Calculated properties

With PBEsol+SOC, we obtain for hexagonal Sc3SiSnZn4 (P-6, hexagonal) (remark: doubtful: it includes the strain energy of another functional's geometry) an energy of mixing from Sc3Zn4Si2 and Sc3Zn4Sn2 in the P-62m structure of 4.211 meV/atom.